ScV₂Ga₄ (I4/mmm); r²SCAN; density of states N(E) averaged over approximately E_F ± 0.4 eV: 0.505 states/eV per atom
half-Heusler ZrRhSb; r²SCAN-L; theoretical largest spacing between adjacent energy levels near the Fermi level: 1.199 eV; theoretical E_LUMO − E_HOMO: 1.199 eV
TaW₈ (I4/mmm), point defect Ta_{W}[0] (next to 8 W), 27 atoms/cell; optPBE-vdW (remark: doubtful); density of states N(E) averaged over approximately E_F ± 0.4 eV: 0.446 states/eV per atom
Cs4RhO4 (C2/m); r²SCAN (remark: doubtful); m_e*: 3.11 m_e
Cr (Im-3m), point defect Co_{Cr}, doped with 3.12% cobalt; PBEsol; density of states N(E) averaged over approximately E_F ± 0.4 eV: 0.776 states/eV per atom; spin polarization ratio near the Fermi energy: 5.99 %; total spin magnetic moment of the cell: 2.153 μ_B; highest spin magnetic moment among all atomic sites: 1.003 μ_B
Ba₈Bi₅Te (I-4), point defect P_{Bi} (site 2 of 2), 1 out of 10; HSE06 (remark: doubtful: it includes the strain energy of another functional's geometry); substitutional energy: 0.22 eV
La₂InBi₅ (Cmmm); r²SCAN; a: 9.670 Å; unit-cell parameter b: 9.961 Å; lattice parameter c: 5.121 Å
MgTe₂ (Pnnm), (010) surface, 14.1 Å thin film; HISS+SOC (remark: doubtful: it includes the strain energy of another functional's geometry); surface energy: 0.31 J m⁻²
Zr₄RhGe (I422), (100) surface, 6.5 Å thin film; HSE06; density of states N(E) averaged over approximately E_F ± 0.2 eV: 0.871 states/eV per atom
NaTl₂MnCl₆ (I4/m), point defect Tlᵢ[0], 30 atoms/cell; PBEsol; total spin magnetic moment of the cell: 13 μ_B; highest spin magnetic moment among all atomic sites: 4.163 μ_B
Nb6Mo5Ge (Immm), (001) surface, 6.8 Å film; HSE06; density of states N(E) averaged over approximately E_F ± 0.2 eV: 0.838 states/eV per atom
double perovskite Ca₂ScSbO₆, (010) surface, 8.5 Å thin film; HSE06; theoretical smallest direct gap: 3.947 eV